DFT results

FeNi (space group No. 62) was studied in DFT (r2SCAN), where its magnetization M equals 1.79 Bohr magnetons per atom. Measurements on Fe0.5Ni0.5 (alloy, Fm-3m) find a saturation moment per atom of 1.56 μB (single crystal, 300 K, disordered, volume magnetization).
Within r²SCAN+U, KCu2InF8 (space group No. 97) is found to have a magnetization M of 0.00 Bohr magnetons per atom.
Within r²SCAN+U, LiCuRhF6 (space group No. 15) is found to have a magnetization M of 0.00 Bohr magnetons per atom.
Within DFT (r2SCAN), VS (space group No. 63) is found to have a magnetization M of 0.00 Bohr magnetons per atom.
KNpS2 (space group No. 166) was studied in r²SCAN+rVV10, where its magnetization M equals 1.00 Bohr magnetons per atom.
Zr2Co3Ge (space group No. 194) was studied in DFT (r2SCAN), where its magnetization M equals 0.00 Bohr magnetons per atom.
Cs2CuVCl6 (space group No. 164) was studied in r²SCAN+U+rVV10, where its magnetization M equals 0.20 Bohr magnetons per atom.
Within DFT (r2SCAN), MgMn4GaC2 (space group No. 187) is found to have a magnetization M of 0.00 Bohr magnetons per atom.
YPuBr6 (space group No. 5) was studied in r²SCAN+rVV10, where its magnetization M equals 0.00 Bohr magnetons per atom.
Within r²SCAN+rVV10, CaPuI6 (space group No. 148) is found to have a magnetization M of 0.50 Bohr magnetons per atom.
Within DFT (r2SCAN), LaScZn3 (space group Cmcm) is found to have a magnetization M of 0.10 Bohr magnetons per atom.
Na3Pa2ZrSe6 (space group No. 12) was studied in DFT (r2SCAN), where its magnetization M equals 0.00 Bohr magnetons per atom.
Within r²SCAN+U, NaZnFe2(PO4)3 (space group P212121) is found to have a magnetization M of 0.00 Bohr magnetons per atom.
Within r²SCAN+rVV10, KInNbCl6 (space group No. 163) is found to have a magnetization M of 0.11 Bohr magnetons per atom.
Within r²SCAN+U, Sr2Ni3F10 (space group No. 12) is found to have a magnetization M of 0.00 Bohr magnetons per atom.
Within r²SCAN+U, Ba5Y8Mn4O21 (space group I4/m) is found to have a magnetization M of 0.00 Bohr magnetons per atom.
LiFe(HPO3)2 (space group No. 122) was studied in r²SCAN+U, where its magnetization M equals 0.00 Bohr magnetons per atom.
C4H12Cu3N20 (space group No. 2) was studied in r²SCAN+rVV10, where its magnetization M equals 0.08 Bohr magnetons per atom.
Within DFT (r2SCAN), Fe19GaN5 (space group No. 83) is found to have a magnetization M of 2.02 Bohr magnetons per atom.
Within DFT (r2SCAN), Sc3FePd2 (space group No. 123) is found to have a magnetization M of 0.20 Bohr magnetons per atom.
Within r²SCAN+rVV10, Fr2NaYbAt6 (space group No. 225) is found to have a magnetization M of 0.09 Bohr magnetons per atom.
Within DFT (r2SCAN), La7GeN5 (space group No. 63) is found to have a magnetization M of 0.04 Bohr magnetons per atom.
Ba2BiFeO5 (space group No. 36) was studied in r²SCAN+U, where its magnetization M equals 0.00 Bohr magnetons per atom.
Within DFT (r2SCAN), Hf4Ti2In3 (space group No. 12) is found to have a magnetization M of 0.00 Bohr magnetons per atom.